Calculated properties

* hydroxylated (0001) surface of α-quartz SiO2 with 9.7 geminal Si-OH groups per nm², etch step (*O)SiF3 + SF4(g) → *OSF3 + SiF4(g) (SF4 breaking the last Si-O back bond; once the site has reacted with 1 HF), 1.44 nm² supercell: rev-vdW-DF2//r2SCAN+rVV10 (remark: not checked against measurements; a better way to the gas may need less) E_des of the gaseous product 0.09 eV
* hydroxylated α-Al2O3(0001) surface bearing 15.3 bridging OH per nm², reaction O-H* + Ta(NtBu)(NMe2)3 → O-Ta(NtBu)(NMe2)2* + HNMe2 (first ligand exchange), 1.37 nm² surface cell: HSE06-D3(BJ)//r2SCAN+rVV10 (remark: not checked against measurements; includes a rearrangement after desorption; other bonds change too) energy of desorption of the volatile reaction product -1.34 eV
* amorphous form of AlOF, ligand transfer F* + BBr3 → Br* + BFBr2, which hands Br to a top Al atom (originally bonded to 4 F and 2 O), surface unit cell of 1.39 nm²: r2SCAN+rVV10 (remark: not checked against measurements; includes a rearrangement after desorption; one site of one small amorphous model; the starting site has a lower form) energy to desorb the gaseous product -0.31 eV
* clean (100) surface of TiN, etch step *NH2 + *NH → *N + NH3(g) (NH3 forming from NH2 and a neighbouring NH; once the site has reacted with 3 HBr), surface unit cell of 1.16 nm²: r2SCAN+rVV10 (remark: not checked against measurements; its electronic state is in doubt; the reference surface relaxed to a lower form) energy to desorb the gaseous product 1.23 eV
* β-Si3N4(0001) with a mixed termination of 6.0 NH2 nm⁻² and 6.0 NH nm⁻², etch step (*N)2(*NH)Si(CH3) + HF(g) + H2O(g) → (*N)2SiF(CH3)···*NH2 + H2O(g) (HF adding across the Si-N back bond (to *NH), with H2O as the proton's relay), 1.50 nm² supercell: HSE06-D3(BJ)//r2SCAN+rVV10 with a ωB97M-V cluster correction (remark: not checked against measurements; a better way to the gas may need less) E_des of the gaseous product 0.68 eV
* RuAl(110) bearing 4.0 F per nm² on the terrace, etch step *RuF3 + *F → RuF4(g) (the Ru is an adatom, and takes F from the terrace), surface unit cell of 1.00 nm²: RPBE//r2SCAN+rVV10 (remark: not checked against measurements; a structure isn't fully relaxed; its electronic state is in doubt; r2SCAN+rVV10's magnetism here may be an artefact; the open-shell product is less sure) desorption energy of the gaseous product relative to its most stable adsorbed state found 3.89 eV
* AlN(10-10), with one NH2 on each top Al and one H on each top N, reaction N-H* + AlHMe2 → N-AlMe2* + H2 (first ligand exchange), 0.93 nm² cell: ωB97M-V//r2SCAN+rVV10 (remark: not checked against measurements; includes a rearrangement after desorption) desorption energy of the volatile product -1.07 eV
* amorphous Si2N2O with surface concentrations [NH2] = 1.7 nm⁻², [OH] = 3.4 nm⁻² and [NH] = 3.4 nm⁻², etch step (*N)(*O)2Si(NH2) + HF(g) + HF(g) → (*N)(*O)SiF(NH2) + *OH + HF(g) (HF breaking the Si-O back bond, with a second HF as the proton's relay), reacting Si: initial d(Si-O) = 1.63, 1.64 Å, d(Si-N) = 1.71, 1.72 Å, 1.63 Å bond broken, 1.18 nm² supercell: RPBE//r2SCAN+rVV10 (remark: not checked against measurements; a better way to the gas may need less; its edge-sharing tetrahedra may be unusually reactive; one patch of a glass that a learned potential made; one site of one small amorphous model; the surface is metastable, as it has a lower form) E_des of the gaseous product 0.27 eV
* fluorinated monoclinic ZrO2(-111) carrying 18.0 F per square nanometre, etch step *ZrF4 + *O + HF(g) + HF(g) → *ZrF4-F + *O-H + HF(g) (HF splitting its H-F bond over ZrF4 and O, with a second HF as the proton's relay), before the step the site Zr has bonds of 1.97, 1.99 and 2.24 (to O) and 2.02, 2.07, 2.16 and 2.36 Å (to F), 1.33 nm² slab cell: r2SCAN+rVV10 (remark: not checked against measurements; a better way to the gas may need less; the surface is metastable, as it has a lower form) E_des of the gaseous product 0.56 eV
* hydroxylated hexagonal La2O3(0001), with 10.0 OH per nm², etch step *La + *OH + HCl(g) → *La-Cl + H2O(g) (HCl turning OH into H2O), 1.20 nm² supercell: r2SCAN+rVV10 (remark: not checked against measurements; includes a rearrangement after desorption; the surface has many forms, and lower ones may exist; the surface is metastable, as it has a lower form) E_des of the gaseous product 0.38 eV
* Rh(111) with 4.0×10¹⁴ Br/cm² on its terrace, etch step *RhBr2 + *Br → RhBr3(g) (the Rh is an adatom, and takes Br from the terrace), surface unit cell of 0.99 nm²: RPBE//r2SCAN+rVV10 (remark: not checked against measurements; its electronic state is in doubt; r2SCAN+rVV10's magnetism here may be an artefact; the open-shell product is less sure) energy to desorb the gaseous product 2.73 eV
* Ru(10-10) with 4.4×10¹⁴ F/cm² on its terrace, etch step *RuO3 + *F → RuO3F(g) (the Ru is an adatom, and takes F from the terrace), surface unit cell of 0.92 nm²: r2SCAN+rVV10 (remark: not checked against measurements; its electronic state is in doubt; r2SCAN+rVV10's magnetism here may be an artefact; the open-shell product is less sure) energy to desorb the gaseous product 7.09 eV
* uncovered (010) surface of beta-phase Ga2O3, etch step *Ga + *OH + HBr(g) → *Ga-Br + H2O(g) (HBr turning OH into H2O; once the site has reacted with 1 HBr), 1.37 nm² supercell: r2SCAN+rVV10 (remark: not checked against measurements; includes a rearrangement after desorption; the surface is metastable, as it has a lower form) E_des of the gaseous product 1.37 eV
* mono-F-terminated Ge(110), one F per top-layer Ge, etch step (*Ge)GeF3 + Br(g) → *Ge• + GeBrF3(g) (Br• breaking the last Ge-Ge back bond; once the site has reacted with 2 F2), surface unit cell of 1.36 nm²: r2SCAN+rVV10 (remark: not checked against measurements; other bonds change too) energy to desorb the gaseous product 0.64 eV
* Ta(110) with 0.8×10¹⁴ F/cm² on its terrace, etch step *TaO + *F → TaOF(g) (the Ta is an adatom, and takes F from the terrace), surface unit cell of 1.23 nm²: RPBE//r2SCAN+rVV10 (remark: not checked against measurements) energy to desorb the gaseous product 4.32 eV, desorption energy of the gaseous product relative to its most stable adsorbed state found 4.70 eV
* MgCl2(10-14) slab, ligand transfer Cl* + Si(CH3)3(NMe2) → NMe2* + SiCl(CH3)3, which hands NMe2 to a top Mg atom (originally bonded to 5 Cl), surface unit cell of 1.56 nm²: ωB97M-V//r2SCAN+rVV10 (remark: not checked against measurements; includes a rearrangement after desorption) energy to desorb the gaseous product -0.62 eV